Simulation summary

Task: estimate the GGA-PBEsol result for trigonal Hg3Zn3STe5 in P3m1.
Answer: elastic constant C33 90.53 GPa, elastic constant C44 14.77 GPa and Poisson's ratio ν_H in the Hill approximation 0.338

Task: estimate the GGA-PBEsol result for hexagonal Be3LaYAs4 in P-6m2.
Answer: elastic constant C33 104.6 GPa, elastic constant C44 22.66 GPa and maximum zone-centre vibrational frequency of the computational cell 668.0 cm-1

Task: estimate the GGA-PBEsol result for trigonal Sn2GeSeTe2 in P3m1.
Answer: elastic constant C33 56.93 GPa, elastic constant C44 38.78 GPa, Poisson's ratio ν_H in the Hill approximation 0.236, longitudinal sound speed in the polycrystalline material 3.571 km s⁻¹, v_t (polycrystal) 2.098 km s⁻¹ and Debye temperature from elastic constants 228.8 K

Task: estimate the GGA-PBEsol result for InAlS3 in R32.
Answer: elastic constant C33 143.9 GPa, elastic constant C44 31.77 GPa, maximum zone-centre vibrational frequency of the computational cell 370.9 cm-1, Poisson's ratio ν_H in the Hill approximation 0.325, longitudinal sound speed in the polycrystalline material 5.883 km s⁻¹ and v_t (polycrystal) 2.998 km s⁻¹

Task: estimate the GGA-PBE result for rhombohedral Ge4SnSiN8 in R3m.
Answer: elastic constant C33 457.2 GPa, elastic constant C44 140.5 GPa, maximum zone-centre vibrational frequency of the computational cell 800.4 cm-1 and mixing energy relative to Ge2SiN4 and Ge2SnN4 in the R3m structure 54.83 meV per atom

Q: What does GGA-PBE give for Sn2GeSi in P3m1?
A: The elastic constant C33 is 102.0 GPa and the elastic constant C44 is 22.48 GPa.

Task: estimate the GGA-PBEsol result for AgCuSn in I4/mmm.
Answer: elastic constant C33 166.7 GPa, elastic constant C44 9.50 GPa, Poisson's ratio ν_H in the Hill approximation 0.399, longitudinal sound speed in the polycrystalline material 3.590 km s⁻¹, v_t (polycrystal) 1.470 km s⁻¹ and Debye temperature from elastic constants 189.6 K

Task: estimate the GGA-PBEsol result for HfZr2N3 in P-3m1.
Answer: elastic constant C33 442.2 GPa, elastic constant C44 209.1 GPa, Poisson's ratio ν_H in the Hill approximation 0.248, longitudinal sound speed in the polycrystalline material 7.216 km s⁻¹, v_t (polycrystal) 4.175 km s⁻¹ and Debye temperature from elastic constants 608.8 K

Task: estimate the GGA-PBE result for rhombohedral ZnGeN2 in R3m.
Answer: elastic constant C33 288.2 GPa and elastic constant C44 67.73 GPa

Task: estimate the GGA-PBE result for trigonal LuY2Ni3Sb3 in P3m1.
Answer: elastic constant C33 159.4 GPa, elastic constant C44 63.60 GPa, Poisson's ratio ν_H in the Hill approximation 0.243, longitudinal sound speed in the polycrystalline material 4.663 km s⁻¹, v_t (polycrystal) 2.716 km s⁻¹ and Debye temperature from elastic constants 324.4 K

Q: What does GGA-PBE give for rhombohedral Be3ZnSSe3 in R3m?
A: The elastic constant C33 is 151.1 GPa and the elastic constant C44 is 41.39 GPa.

Task: estimate the GGA-PBEsol result for trigonal AgCuAl3 in P3m1.
Answer: elastic constant C33 177.8 GPa, elastic constant C44 29.05 GPa, Poisson's ratio ν_H in the Hill approximation 0.373, longitudinal sound speed in the polycrystalline material 5.133 km s⁻¹, v_t (polycrystal) 2.311 km s⁻¹ and Debye temperature from elastic constants 308.0 K

Q: What does LDA give for hexagonal ordered Hf0.5Ti0.5N in P-6m2?
A: The elastic constant C33 is 638.0 GPa and the elastic constant C44 is 119.1 GPa.

Q: What does rVV10 give for ScSnGeSbSe5 in P3m1?
A: The elastic constant C33 is 66.71 GPa, the elastic constant C44 is 25.05 GPa, the maximum zone-centre vibrational frequency of the computational cell is 240.8 cm-1, the mixing energy relative to ScGe2SbSe5 and ScSn2SbSe5 in the P3m1 structure is 2.876 meV per atom and the Poisson's ratio ν_H in the Hill approximation is 0.268.

Q: What does GGA-PBEsol give for tetragonal Hf3C2N in I4/mmm?
A: The elastic constant C33 is 585.2 GPa, the elastic constant C44 is 187.4 GPa, the Poisson's ratio ν_H in the Hill approximation is 0.195, the longitudinal sound speed in the polycrystalline material is 6.385 km s⁻¹, the v_t (polycrystal) is 3.931 km s⁻¹ and the Debye temperature from elastic constants is 565.2 K.

Q: What does GGA-PBEsol give for tetragonal ordered PbS0.4Se0.6 in I4/mmm?
A: The elastic constant C33 is 142.2 GPa, the elastic constant C44 is 18.12 GPa, the Poisson's ratio ν_H in the Hill approximation is 0.266, the longitudinal sound speed in the polycrystalline material is 3.467 km s⁻¹, the v_t (polycrystal) is 1.959 km s⁻¹ and the Debye temperature from elastic constants is 215.2 K.

Task: estimate the GGA-PBEsol result for tetragonal RuPd2NiGe2 in P-4m2.
Answer: elastic constant C33 302.5 GPa and elastic constant C44 36.93 GPa

Task: estimate the GGA-PBE result for Ag2GaAlO4 in P-3m1.
Answer: elastic constant C33 411.7 GPa, elastic constant C44 18.23 GPa and Poisson's ratio ν_H in the Hill approximation 0.338

Task: estimate the r²SCAN result for hexagonal Mg4AsBr5 in P-62m.
Answer: elastic constant C33 72.20 GPa, elastic constant C44 15.76 GPa and Poisson's ratio ν_H in the Hill approximation 0.352

Task: estimate the GGA-PBEsol result for CaZn2AsSb in P3m1.
Answer: elastic constant C33 93.52 GPa, elastic constant C44 26.92 GPa, Poisson's ratio ν_H in the Hill approximation 0.270, longitudinal sound speed in the polycrystalline material 4.306 km s⁻¹, v_t (polycrystal) 2.417 km s⁻¹ and Debye temperature from elastic constants 282.8 K

Q: What does rVV10 give for rhombohedral GeSb2Se2Te2 in R3m?
A: The elastic constant C33 is 44.61 GPa, the elastic constant C44 is 25.90 GPa and the Poisson's ratio ν_H in the Hill approximation is 0.259.

Q: What does GGA-PBE give for In3Ga2P5 in I-4m2?
A: The elastic constant C33 is 101.0 GPa and the elastic constant C44 is 47.68 GPa.

Q: What does GGA-PBEsol give for hexagonal Ti4CdAlC2 in P-6m2?
A: The elastic constant C33 is 252.0 GPa and the elastic constant C44 is 57.68 GPa.

Q: What does GGA-PBEsol give for Cd6SSe3Te2 in P3m1?
A: The elastic constant C33 is 78.21 GPa, the elastic constant C44 is 12.06 GPa and the Poisson's ratio ν_H in the Hill approximation is 0.369.